Calculated properties

Within HSEsol, Y<sub>6</sub>SbTe<sub>3</sub>S<sub>2</sub> [C2/m] is found to have an electronic density of states near the Fermi level (within about 0.4 eV) of 0.346 states/eV per atom. Within r2SCAN-L, a neutral Ta vacancy (next to 2 Pd and 12 Ta) in Ta3Pd2 [I4/mmm] (25-atom cell) is found to have an electronic density of states near the Fermi level (within about 0.4 eV) of 0.748 states/eV per atom. Mg substituting for Ag (MgAg) (next to 6 Al and 3 Y) in YAgAl [P31m] (sublattice concentration 1/9) was studied in r²SCAN, where its electronic density of states near the Fermi level (within about 0.4 eV) equals 0.530 states/eV per atom. Sr2Mg5In3 [P-4m2] was studied in SG4, where its electronic density of states near the Fermi level (within about 0.4 eV) equals 0.479 states/eV per atom. A neutral Sb vacancy defect (VSb) in Au<sub>3</sub>In<sub>2</sub>Sb [C2/m] (36-atom supercell) was studied in r²SCAN (remark: doubtful), where its electronic density of states near the Fermi level (within about 0.4 eV) equals 0.342 states/eV per atom. Ba2AuTe2F2 [P-4m2] was studied in HSE12, where its electronic density of states near the Fermi level (within about 0.4 eV) equals 0.350 states/eV per atom. Within r²SCAN, neutral La on the Al site (LaAl) in La<sub>2</sub>RhAl<sub>4</sub>Ge<sub>2</sub> [C2/m] (36-atom supercell) is found to have an electronic density of states near the Fermi level (within about 0.4 eV) of 0.395 states/eV per atom. Within SCAN, Br substituting for S (3-fold site) in Ti4GaS8 [F-43m] (12.5% Br) is found to have an electronic density of states near the Fermi level (within about 0.4 eV) of 0.665 states/eV per atom. Within vdW-DF3-opt2, a neutral Ca vacancy defect (VCa) (site 2 of 2) in Ca<sub>4</sub>LaSe<sub>5</sub> [I4/mmm] (30-atom supercell) is found to have an electronic density of states near the Fermi level (within about 0.4 eV) of 0.093 states/eV per atom. A neutral Au vacancy defect (VAu) (site 3 of 4) in CaAu<sub>4</sub>Al<sub>8</sub>Si [P4mm] (28-atom supercell) was studied in GGA-PBEsol, where its electronic density of states near the Fermi level (within about 0.4 eV) equals 0.303 states/eV per atom. Sr8Sb5S [I-4] was studied in BEEF-vdW, where its electronic density of states near the Fermi level (within about 0.4 eV) equals 0.551 states/eV per atom. A neutral Ta vacancy defect (VTa) (site 5 of 8) in Ta<sub>11</sub>Mo<sub>5</sub> [Pm] (32-atom supercell) was studied in HSE, where its electronic density of states near the Fermi level (within about 0.4 eV) equals 0.789 states/eV per atom. Within HSEsol, Pt5CdSi [P4/mmm] is found to have an electronic density of states near the Fermi level (within about 0.4 eV) of 0.480 states/eV per atom. Neutral Cu on the Au site (CuAu) (next to 2 Au and 10 Cu) in Au<sub>3</sub>Cu<sub>7</sub> [P-1] (30-atom supercell) was studied in r²SCAN, where its electronic density of states near the Fermi level (within about 0.4 eV) equals 0.281 states/eV per atom. A neutral Hf-on-Ta antisite in HfTa2Nb3N6 [P-6m2] (48-atom cell) was studied in GAM, where its electronic density of states near the Fermi level (within about 0.4 eV) equals 0.243 states/eV per atom. Within r2SCAN+rVV10, neutral interstitial Cu (Cu<sub>i</sub>) in TaMo<sub>3</sub>S<sub>3</sub>Se<sub>5</sub> [P3m1] (36-atom supercell) is found to have an electronic density of states near the Fermi level (within about 0.4 eV) of 0.203 states/eV per atom. Within DFT-LDA, Ir substituting for Pt (IrPt) in Pt<sub>2</sub>CuAl<sub>2</sub> [P4/mbm] (sublattice concentration 1/12) is found to have an electronic density of states near the Fermi level (within about 0.4 eV) of 0.244 states/eV per atom. Ga substituting for Tl (GaTl) in YbPdTl [P31m] (sublattice concentration 1/9) was studied in DFT-LDA, where its electronic density of states near the Fermi level (within about 0.4 eV) equals 0.440 states/eV per atom. A neutral Ba vacancy defect (VBa) in barium cuprate [P3<sub>1</sub>21] (36-atom supercell) was studied in HISS, where its electronic density of states near the Fermi level (within about 0.4 eV) equals 0.227 states/eV per atom. Sb substituting for Ta (SbTa) in ZrTi<sub>2</sub>TaN<sub>4</sub> [P2/m] (sublattice concentration 1/4) was studied in HSE, where its electronic density of states near the Fermi level (within about 0.4 eV) equals 0.311 states/eV per atom. A neutral Si vacancy (14-fold site) in HfMoSi4 [P4/mmm] (24-atom cell) was studied in GGA-PBEsol, where its electronic density of states near the Fermi level (within about 0.4 eV) equals 0.440 states/eV per atom. Ga substituting for Cr in Cr [Im-3m] (1 in 32) was studied in MVS, where its electronic density of states near the Fermi level (within about 0.4 eV) equals 0.679 states/eV per atom. Si substituting for Ga (SiGa) in TiCoPtGa [R3m] (sublattice concentration 1/8) was studied in GGA-PBEsol, where its electronic density of states near the Fermi level (within about 0.4 eV) equals 0.605 states/eV per atom, its spin polarization near the Fermi level equals -0.71 %, its total spin moment m<sub>s</sub> of the cell equals 0.155 Bohr magnetons and its maximum atom-resolved spin moment equals 1.256 Bohr magnetons. Within GGA-PBEsol, Zr<sub>3</sub>Mo<sub>3</sub>N<sub>4</sub> [R32] is found to have an electronic density of states near the Fermi level (within about 0.4 eV) of 0.499 states/eV per atom.